Task: estimate the PBEsol result for Ge3Si3N8 (space group Imm2).
Answer: longest Ge–neighbour distance in the first coordination sphere 2.001 angstrom

Q: What does PBEsol give for RbCsGe2Cl6 (space group Pm, monoclinic) (-0.8% uniaxial strain along [100])?
A: The longest Ge–neighbour distance in the first coordination sphere is 2.339 angstrom and the mean ε_trans is 0.271 %.

Task: estimate the PBE result for Ta2Ti2Si3Ge (space group Pmm2, orthorhombic).
Answer: longest Ge–neighbour distance in the first coordination sphere 2.995 angstrom

Q: What does PBEsol give for Ge2SiN4 (space group Cc) (at 16 GPa)?
A: The longest Ge–neighbour distance in the first coordination sphere is 1.836 angstrom and the volumetric change is -6.511 %.

Task: estimate the PBEsol result for Ni4GeSi3 (space group P21) (at 8 GPa).
Answer: longest Ge–neighbour distance in the first coordination sphere 2.677 angstrom and volumetric change -4.056 %

Q: What does PBEsol give for PbB2CGe (space group Ima2, orthorhombic) (at 9 GPa)?
A: The longest Ge–neighbour distance in the first coordination sphere is 2.152 angstrom and the volumetric change is -10.56 %.

Task: estimate the PBEsol result for Ni5Ge3 (space group C2/c, monoclinic) (at 10 GPa).
Answer: longest Ge–neighbour distance in the first coordination sphere 2.661 angstrom and volumetric change -4.746 %

Task: estimate the PBE result for SnCu6Ge (space group Pmm2, orthorhombic) (+0.8% uniaxial strain along [010]).
Answer: longest Ge–neighbour distance in the first coordination sphere 2.795 angstrom and mean ε_trans -0.303 %

Q: What does r2SCAN give for SnGeC2 (space group Cm, monoclinic) (+0.5% biaxial strain in the (001) plane)?
A: The longest Ge–neighbour distance in the first coordination sphere is 2.027 angstrom and the lattice strain perpendicular to the (001) planes is -0.136 %.

Q: What does PBE give for GeSiO4 (space group C2, monoclinic) (+1.5% biaxial strain in the (001) plane)?
A: The longest Ge–neighbour distance in the first coordination sphere is 1.759 angstrom and the lattice strain perpendicular to the (001) planes is -0.333 %.

Q: What does PBE give for Si2GeO6 (space group C222, orthorhombic) (+1.6% uniaxial strain along [100])?
A: The longest Ge–neighbour distance in the first coordination sphere is 1.746 angstrom and the mean ε_trans is -0.560 %.

Task: estimate the r2SCAN result for Ti2SiGe (space group Pmma, orthorhombic).
Answer: longest Ge–neighbour distance in the first coordination sphere 2.602 angstrom

Task: estimate the PBEsol result for GeSi3O8 (space group Pmmm, orthorhombic).
Answer: longest Ge–neighbour distance in the first coordination sphere 1.892 angstrom

Q: What does PBEsol give for FeGe2 (space group Fmmm, orthorhombic)?
A: The longest Ge–neighbour distance in the first coordination sphere is 3.118 angstrom.

Q: What does PBEsol give for SnGe5 (space group Imm2, orthorhombic) (+1.6% biaxial strain in the (100) plane)?
A: The longest Ge–neighbour distance in the first coordination sphere is 2.671 angstrom and the lattice strain perpendicular to the (100) planes is -0.837 %.

Task: estimate the PBE result for SnSiGe2 (space group Pmm2, orthorhombic) (at 4 GPa).
Answer: longest Ge–neighbour distance in the first coordination sphere 2.592 angstrom and volumetric change -6.068 %